According to r²SCAN, ScS in P63/mmc has an average DOS within approximately ±0.4 eV of the Fermi level of 0.416 states/eV per atom.

According to r²SCAN, MgZn2O3 in P-3m1 has a formation energy per atom of -2.01 eV atom⁻¹.

According to r2SCAN+rVV10, the (110) Zr5In3 surface in Fmmm (5.1-Å-thick slab) has an average DOS within approximately ±0.2 eV of the Fermi level of 1.061 states/eV per atom.

According to r²SCAN, In2Te in P-3m1 has a mean atomic volume of 31.3 Å^3/atom.

According to PET-MAD-S 1.6 (machine-learned potential), HfNb2N in P4/nmm has a mean atomic volume of 15.0 Å^3/atom.

At the MACE-MPA-0 (machine-learned potential) level, the (010) Sc5AsSe5 surface in C2/m (8.1-Å-thick slab) shows a surface energy per unit area of 0.44 J/m².

At the GGA-PBEsol level, the (10-10) surface of BaZn in P63/mmc (12.0 Å film) shows a surface energy per unit area of 0.63 J/m².

According to MS-PBEl, the (010) surface of TiV2C2 in Immm (4.0 Å film) has an average DOS within approximately ±0.2 eV of the Fermi level of 0.737 states/eV per atom.

According to PET-OMat-S (machine-learned potential), the (001) MnB surface in Cmcm (8.8-Å-thick slab) has a surface energy per unit area of 3.14 J/m².

At the HSE level, Ba2Ti13O22 in Cmce (remark: doubtful: the cell isn't fully relaxed) shows a calculated widest band gap in the vicinity of the Fermi level of 0.345 eV and a calculated HOMO-LUMO gap of 0.345 eV.

According to GGA-PBEsol, Ag7PdAl in Imm2 has a calculated electronic band gap of 0.00 eV.

According to DD-r2SCANH, the As_O defect (4-fold site) in hexagonal InGaO3 (1-in-18 replacement) has a total magnetic moment per cell of 1 Bohr magnetons and a highest spin moment of any atom of 0.361 Bohr magnetons.